Simulation summary

α-quartz SiO2 (P3221, No. 154), complex formed by P on the Si site and H in an interstitial position, charge 0, C1 symmetry, local vibrational mode: the 6th highest of 6, mostly of atoms other than the defect's H and P, in a phonon gap by r²SCAN (remark: its lab check passed, but had no case like this) -> ν_harm 931 cm^-1
InGaZnO4 (amorphous, quench rate = 3 K/ps), H atom (neighbours Zn at 1.65 Å (which has 3 O), Zn at 1.75 Å (5 O); nearest O at 2.69 and 2.70 Å) at an O vacancy holding two H (charge 0; as two H on metals; the missing O was bonded to 1 In, 1 Ga and 1 Zn; nearest metals Zn at 2.1 Å, In at 2.1 Å, Zn at 2.7 Å, Ga at 3.0 Å and Ga at 3.1 Å) by r²SCAN (remark: such values missed their lab check, which had only other elements; a learned potential made the glass) -> ²H NMR quadrupolar coupling parameter C_Q -0.040 MHz, quadrupole asymmetry parameter η 0.79
amorphous Ga-Zn oxide (Ga:Zn = 2:1), Ga atom (neighbours O at 1.83, 1.84, 1.84 and 1.90 Å; nearest metal Zn at 3.00 Å; 4.76 Å from the defect) at an O vacancy (charge +1; the missing O was bonded to 2 Ga and 1 Zn; nearest metals Ga at 1.8 Å, Zn at 2.4 Å, Ga at 3.0 Å, Ga at 3.1 Å and Ga at 3.2 Å) by HSE06 on r2SCAN geometries (remark: not checked against measurements; a learned potential made the glass; this method's Ga and In couplings were 30 to 70% too small in two measured radicals; the isotropic part lacks core polarization; this form is never the stable one in HSE06) -> isotropic hyperfine parameter for ⁶⁹Ga 63.5 MHz, smallest-magnitude ⁶⁹Ga A-tensor principal value 60.5 MHz, ⁶⁹Ga HFC tensor principal value of intermediate magnitude 60.9 MHz, principal ⁶⁹Ga HFCC (largest in magnitude) 68.9 MHz
the reaction RuCp2* → Ru(Cp)* + (Cp)* on Ru(0001) by rev-vdW-DF2 (remark: this method puts whole depositions too far uphill) -> Δ_rE for separately adsorbed species -2.32 eV
gas-phase dissociative electron attachment e⁻ + BMe2(iPr) → BMe2 + iPr⁻ by ωB97M-V//ωB97X-D3(BJ) (remark: not checked against measurements) -> thermodynamic threshold energy at 0 K 4.42 eV
gas-phase dissociative ionization e⁻ + GaEt → Ga + C2H5⁺ + 2 e⁻ by ωB97M-V//ωB97X-D3(BJ) (remark: not checked against measurements) -> thermodynamic threshold energy at 0 K 10.39 eV
CHCC* + O* → CCC* + OH* on Mo(111) by r2SCAN+rVV10//rev-vdW-DF2 (remark: the same calculation in rev-vdW-DF2 missed its lab check) -> activation energy E_a (reference: reactants adsorbed separately) 1.77 eV
TiN (Fm-3m, No. 225), Pd diffusion by exchange with a vacancy, occupying the N lattice site, associated with a missing N atom by RPBE on r2SCAN geometries (remark: not checked against measurements; activation energies built on it missed their lab check) -> E_m (3D) 3.17 eV, E_saddle,max (solute hops) − E_min (solute–vacancy pair) 1.53 eV
interstitial H near the interface of Al2O3 on 4H-SiC(0001), 5.2 Å into the 4H-SiC from interface 1, the Si face, (0001), of 4H-SiC against Al2O3, bonded to 1 C + 1 Si at charge +1, bonded to 4 Si at charge -1 by HSE (remark: one site in one model; a metastable level; this method missed its lab check) -> ε(+1/0) − E_VBM, 4H-SiC 2.48 eV, +1/0 transition level below the CBM of 4H-SiC 0.66 eV, E(+1/0) − E_V, with E_V of amorphous Al2O3 3.98 eV, trap level (+1/0) below E_C of a-Al2O3 1.45 eV, ε(0/-1) − E_VBM, 4H-SiC 1.11 eV, 0/-1 transition level below the CBM of 4H-SiC 2.02 eV
Ni2Si (Pnma), (111) surface, outer planes as cut: Si/Si/Ni/Ni at depths of 0.0/0.2/0.8/0.9 Å, axes: 5.0 × 3.7 × 7.0 Å by optB88-vdW//rev-vdW-DF2 (remark: not checked against measurements) -> electron work function 5.06 eV; vs lab value: Ni2Si (Pnma): work function = 4.79 eV (polycrystal)
amorphous In-Zn-O with In:Zn = 1:1, O atom (neighbours Zn at 2.07 Å (which has 4 O), In at 2.13 Å (5 O), In at 2.14 Å (5 O), In at 2.14 Å (5 O); 2.26 Å from the defect) at an O vacancy (charge +2; the missing O was bonded to 4 In; nearest metals In at 2.3 Å, In at 2.3 Å, In at 2.3 Å, In at 2.5 Å and In at 3.3 Å) by r²SCAN (remark: such values missed their lab check; a learned potential made the glass; the structure isn't a minimum in HSE06; includes a lasting rearrangement of the glass; the sign means little, as η is near 1) -> ¹⁷O quadrupole coupling constant (C_Q) 2.01 MHz, quadrupole asymmetry parameter η 0.93
cubic CaF2, Hf on the Ca site by DD-RSH-CAM -> shortest Hf–F bond length, q = +2 2.11 Å, distance of the Hf atom from the lattice site, charge +2 0.00 Å, shortest Hf–F bond length, q = +1 2.21 Å, distance of the Hf atom from the lattice site, charge +1 0.00 Å, shortest Hf–F bond length, q = 0 2.35 Å, distance of the Hf atom from the lattice site, charge 0 0.00 Å
N in place of O at the 180° domain wall on (100) in polar orthorhombic (Pca21) Hf0.5Zr0.5O2, with the tetragonal pattern reversed and the polar layers in register, cations ordered in planes that alternate along c, charge -1, defect at (0.25, 0.25, 0.25) of the non-polar parent's cell, 4-fold O site, one defect per 51 Å² of wall by HSE06 on r2SCAN+rVV10 geometries (remark: not checked against measurements; a lower state, in which the wall leaves or distant rows reverse, isn't counted; uncorrected for its images' field, which can attract the wall) -> E_bind (defect–wall, positive when attractive) -0.022 eV
Si2N2O glass, reaction Si-O + HCl → Si-Cl + H-O of one molecule with one Si-O bond, at a typical Si–O–Si linkage of 145°, breaking bond 1.6 Å, target Si bonded to 3 O and 1 N, leaving O to 2 Si by r2SCAN+rVV10 (remark: not checked against measurements; a learned potential made the glass) -> pre-reactive complex energy relative to the separated reactants (free molecule and empty glass) 1.99 eV
gas-phase dissociation Hf(OMe)4(CO) → Hf(OMe)4 + CO by ωB97M-V//ωB97X-D3(BJ) (remark: not checked against measurements) -> energy required to break the bond at T = 0 K 0.10 eV
amorphous multicomponent oxide with In, Ga and Zn cations in a mole ratio of 2:1:2, Ga atom (bonded to 5 O; 3.26 Å from the defect) at interstitial H (charge +1; as a hydroxyl; nearest metals Ga at 2.3 Å, Ga at 2.5 Å, Zn at 2.7 Å, Ga at 3.3 Å and In at 3.3 Å) by r²SCAN (remark: such values missed their lab check; a learned potential made the glass; includes a lasting rearrangement of the glass) -> ⁷¹Ga quadrupole coupling constant (C_Q) 25.4 MHz, quadrupole asymmetry parameter η 0.74